First-principles data

crystal & symmetry & case & functional & electronic DOS in a window of about ±0.4 eV centered on the Fermi energy [states/eV per atom] \\
\hline
BaSrPt10 & P6/mmm, no. 191 & (0001) biaxial strain, ε = -2% & DFT (PBEsol) & 0.725 \\